Calculated properties

Compound  Symmetry  System  Method  Remark  Result
Ru(0001) with a quarter monolayer of atomic oxygen adsorbed at hcp hollows in a (2×2) arrangement  -  surface Ru atom (bonded to H and 9 Ru; 1.2 Å below the adsorbate-free surface's top heavy atom; one of 2 alike) beside reacted SiH3Cl (split into ClHSi (on O and Ru) and 2 × H (on Ru)), adsorbed at a surface density of 0.99 × 10¹⁴ per cm²  r²SCAN ΔSCF on r²SCAN+rVV10 geometries  its lab check passed, but had no case like this; other products may be lower  ruthenium 3d5/2 electron binding energy below the Fermi level after calibration against a single experimental peak 279.54 eV; ΔBE(Ru 3d5/2) vs. the substrate peak -0.46 eV; Ru 3d5/2 XPS shift due to initial-state effects, measured from the substrate's own peak -0.38 eV; final-state contribution to the Ru 3d5/2 core-level shift relative to the substrate peak -0.08 eV
cubic BAs  F-43m  substitutional Cl on the As site, neutral defect with 2 unpaired electrons, concentration 1 × 10²⁰ cm⁻³  r²SCAN + T-matrix and Boltzmann transport  this method missed its lab check; leaves out scattering by the defect's spin or reorientation  mean phonon-defect scattering rate at 1.5 THz (mass perturbation only) 0.060 ns⁻¹; mean phonon-defect scattering rate at 2 THz (mass perturbation only) 0.19 ns⁻¹; mean phonon-defect scattering rate at 3 THz (mass perturbation only) 1.0 ns⁻¹; mean phonon-defect scattering rate at 4 THz (mass perturbation only) 3.9 ns⁻¹; mean phonon-defect scattering rate at 6 THz (mass perturbation only) 29 ns⁻¹; mean phonon-defect scattering rate at 8 THz (mass perturbation only) 46 ns⁻¹